Computed values

α-cristobalite SiO2(101) with 4.9 Q3 silanols per nm², etch step (*O)SiF3 + HF(g) + H2O(g) → *OH + H2O(g) + SiF4(g) (HF breaking the last Si-O back bond, with H2O as the proton's relay; once the site has reacted with 2 HF), 1.63 nm² cell | r2SCAN+rVV10 | length of the new O-H bond in the product: 0.96 Å